Simulation summary

a-Hf-Si-Zr-Ta-O (cation ratio Hf:Si:Zr:Ta = 38:28:26:8); r2SCAN+rVV10 (remark: a learned potential made the glass); ρ: 6.106 g/cm^3; Young modulus: 105 GPa; mean coordination of the cations: 5.56; mean bond distance: 1.996 Å; ΔEf: -3.40 eV/atom
a-(Hf0.68Zr0.21Ti0.11)O2; r2SCAN with HSE06's shift (remark: a learned potential made the glass); theoretical optical band gap (Tauc): 4.42 eV; real part of the refractive index at 633 nm: 2.139
amorphous silicon-tellurium (45 at.% Si and 55 at.% Te); r2SCAN with HSE06's shift (remark: a learned potential made the glass; this method failed a lab check: Tauc gap, between like materials); theoretical optical band gap (Tauc): 1.17 eV
a-IGTO (In:Sn:Ga = 69:20:11); r2SCAN with HSE06's shift (remark: a learned potential made the glass); theoretical optical band gap (Tauc): 2.12 eV; real part of the refractive index at 633 nm: 2.114
amorphous silicon-tellurium-selenium (19 at.% Si, 32.4 at.% Te and 48.6 at.% Se); HSE06 (remark: a learned potential made the glass); theoretical electronic gap not counting tail states: 1.94 eV
a-(Ge0.28Ti0.22Te0.5)O2; r2SCAN (remark: a learned potential made the glass); static dielectric constant ε0: 16.2
amorphous germanium-antimony-tellurium-sulfur (8 at.% Ge, 19 at.% Sb, 18 at.% Te and 55 at.% S); r2SCAN with HSE06's shift (remark: a learned potential made the glass; this method failed a lab check: Tauc gap, between like materials); theoretical optical band gap (Tauc): 1.36 eV
a-Ti-Nb-Ta-O (cation ratio Ti:Nb:Ta = 67:27:6); r2SCAN (remark: a learned potential made the glass); static dielectric constant ε0: 26.6
a-Hf-Zn-Te-O (cation ratio Hf:Zn:Te = 28:14:58); r2SCAN (remark: a learned potential made the glass); static dielectric constant ε0: 16.4
a-Hf26.9Al9O57.7N6.4; r2SCAN+rVV10 (remark: a learned potential made the glass); ρ: 8.359 g/cm^3; Young modulus: 161 GPa; mean coordination of the cations: 5.90; mean bond distance: 2.056 Å; ΔEf: -3.39 eV/atom
a-ITZO (Sn:In:Zn = 67:24:9); r2SCAN (remark: a learned potential made the glass); static dielectric constant ε0: 15.5
amorphous gallium-antimony-selenium (5 at.% Ga, 57 at.% Sb and 38 at.% Se); r2SCAN with HSE06's shift (remark: a learned potential made the glass); real part of the refractive index at 1550 nm: 4.499
amorphous In69Zn19Ga12 oxide; r2SCAN+rVV10 (remark: a learned potential made the glass); ρ: 6.572 g/cm^3; Young modulus: 105 GPa; mean coordination of the cations: 5.23; mean bond distance: 2.105 Å; ΔEf: -1.77 eV/atom
a-Al29.5Hf12.6O34.7N23.2; r2SCAN with HSE06's shift (remark: a learned potential made the glass); theoretical optical band gap (Tauc): 4.04 eV; real part of the refractive index at 633 nm: 2.036
a-Hf-La-Si-Ti-O (cation ratio Hf:La:Si:Ti = 36:26:26:12); r2SCAN with HSE06's shift (remark: a learned potential made the glass); theoretical optical band gap (Tauc): 4.49 eV; real part of the refractive index at 633 nm: 1.958
amorphous Ge47Si17Te36; r2SCAN with HSE06's shift (remark: a learned potential made the glass; this method failed a lab check: Tauc gap, between like materials); theoretical optical band gap (Tauc): 0.519 eV
a-Zr23.6Hf13.3O41.6N21.5; r2SCAN (remark: a learned potential made the glass); static dielectric constant ε0: 26.3
amorphous Zr60Ti40 oxide; r2SCAN+rVV10 (remark: a learned potential made the glass); ρ: 4.877 g/cm^3; Young modulus: 136 GPa; mean coordination of the cations: 6.21; mean bond distance: 2.069 Å; ΔEf: -3.51 eV/atom
a-Hf-Ta-Si-O (cation ratio Hf:Ta:Si = 56:30:14); r2SCAN with HSE06's shift (remark: a learned potential made the glass); theoretical optical band gap (Tauc): 5.09 eV; real part of the refractive index at 633 nm: 2.025
a-Zr-Si-La-O (cation ratio Zr:Si:La = 67:24:9); r2SCAN+rVV10 (remark: a learned potential made the glass); ρ: 4.877 g/cm^3; Young modulus: 125 GPa; mean coordination of the cations: 5.94; mean bond distance: 2.095 Å; ΔEf: -3.50 eV/atom
amorphous Ti/Ta-doped HfO2 (8 cation % Ti and 7 cation % Ta); r2SCAN+rVV10 (remark: a learned potential made the glass); ρ: 8.881 g/cm^3; Young modulus: 146 GPa; mean coordination of the cations: 6.24; mean bond distance: 2.084 Å; ΔEf: -3.64 eV/atom
amorphous Ge31Se50S19; r2SCAN+rVV10 (remark: a learned potential made the glass); ρ: 3.682 g/cm^3; Young modulus: 13.4 GPa; mean coordination number: 2.62; mean bond distance: 2.336 Å; ΔEf: -0.212 eV/atom
amorphous Hf50Y50 oxynitride with 5% N; r2SCAN (remark: a learned potential made the glass); static dielectric constant ε0: 19.0
a-Si-Zr-P-O (cation ratio Si:Zr:P = 71:23:6); r2SCAN (remark: a learned potential made the glass); static dielectric constant ε0: 5.97